Calculations on Ba2 O5 Se1 (I4mm, #107) with DFT (r2SCAN) yield a centroid of the Ba-projected phonon DOS of 99 cm-1, a centroid of the Se-projected phonon DOS of 324 cm-1 and a centroid of the O-projected phonon DOS of 408 cm-1.

With DFT (r2SCAN), we obtain for Mg1 Sr1 (Pm-3m, #221) a centroid of the Sr-projected phonon DOS of 84 cm-1 and a centroid of the Mg-projected phonon DOS of 135 cm-1.

With DFT (r2SCAN), we obtain for α-ruthenium tetraphosphide (P21/c, #14) a centroid of the Ru-projected phonon DOS of 206 cm-1 and a centroid of the P-projected phonon DOS of 357 cm-1.

Calculations on BiSe2 (bismuth diselenide) (C2/m, #12) with r²SCAN+rVV10 yield a centroid of the Bi-projected phonon DOS of 73 cm-1 and a centroid of the Se-projected phonon DOS of 130 cm-1.

Calculations on alpha-zirconium(IV) fluoride with DFT (r2SCAN) yield a centroid of the Zr-projected phonon DOS of 250 cm-1 and a centroid of the F-projected phonon DOS of 319 cm-1.

Calculations on S4 Sc5 Se1 (R-3m, #166) with DFT (r2SCAN) yield a centroid of the Sc-projected phonon DOS of 172 cm-1, a centroid of the Se-projected phonon DOS of 155 cm-1 and a centroid of the S-projected phonon DOS of 273 cm-1.

With DFT (r2SCAN), we obtain for Ba1 Sn2 (P-3m1, #164) a centroid of the Ba-projected phonon DOS of 75 cm-1 and a centroid of the Sn-projected phonon DOS of 105 cm-1.

With DFT (r2SCAN), we obtain for Ga2 S5 Sr2 (Pbca, #61) a centroid of the Sr-projected phonon DOS of 106 cm-1, a centroid of the Ga-projected phonon DOS of 183 cm-1 and a centroid of the S-projected phonon DOS of 238 cm-1.

Calculations on stillwellite-type barium borophosphate with DFT (r2SCAN) yield a centroid of the Ba-projected phonon DOS of 102 cm-1, a centroid of the B-projected phonon DOS of 823 cm-1, a centroid of the P-projected phonon DOS of 646 cm-1 and a centroid of the O-projected phonon DOS of 531 cm-1.

With DFT (r2SCAN), we obtain for Heusler Co2MnGa (Fm-3m, #225) a centroid of the Co-projected phonon DOS of 215 cm-1, a centroid of the Mn-projected phonon DOS of 235 cm-1 and a centroid of the Ga-projected phonon DOS of 196 cm-1.

Calculations on 2H-aluminium nitride with DFT (r2SCAN) yield a centroid of the Al-projected phonon DOS of 437 cm-1 and a centroid of the N-projected phonon DOS of 627 cm-1.

Calculations on pyrite-type osmium diselenide with DFT (r2SCAN) yield a centroid of the phonon DOS of 199 cm-1, a first-moment Debye temperature of 381 K, a largest gap in the phonon spectrum of 8 cm-1, a zero-point vibrational energy (ZPVE) of 37.0 meV/atom and a constant-volume specific heat (Cv, 298 K) of 0.198 J/(g K).